Calculated properties

| Crystal | Symmetry | Case | Method | Remark | Formation energy per atom [eV per atom] |
|---|---|---|---|---|---|
| Ag2P2Te5S | C2 | - | PBE+D3 | - | 0.02 |
| In3GaSbP3 | Amm2, #38 | - | WC | doubtful: it includes the strain energy of another functional's geometry | -0.18 |
| LiSbSe2 | Cm | - | PBE | - | -0.63 |
| CaBaHfZrO6 | Pm, #6 | - | SevenNet-0 (machine-learned potential) | - | -3.29 |
| In4As3P | Cm, #8 | - | optB86b-vdW | doubtful: it includes the strain energy of another functional's geometry | -0.17 |
| Ti3CN2 | P21/m, #11 | - | LDA | - | -1.80 |
| ScNbS4 | P2/m | sheet, 1 layer | PBE+D3(BJ) | - | -1.27 |
| Cd4Se3S | Pm-3m, #221 | - | MACE-MPA-0 (machine-learned potential) | - | -0.49 |
| CoNiAl2 | P4/mmm | - | LDA | doubtful: it includes the strain energy of another functional's geometry | -0.62 |
| Al2PAs | R3m, #160 | - | LAK | doubtful: it includes the strain energy of another functional's geometry | -0.66 |
| CdHg2S3 | Cmc21, #36 | - | AM05 | doubtful: it includes the strain energy of another functional's geometry | -0.28 |
| ZrTiGe2Si2 | C2 | - | PBEsol | - | -0.58 |
| 211 MAX phase Zr2CAl | - | - | PET-OMAD-S (machine-learned potential) | - | -0.72 |
| Co4IrPtNi2Si8 | Cm, #8 | - | PBE | doubtful: it includes the strain energy of another functional's geometry | -0.55 |
| Al5PAs4 | Imm2 | - | PET-OMat-S (machine-learned potential) | - | -0.51 |
| InGaSSe | Cm | - | PBE+D3(BJ) | - | -0.58 |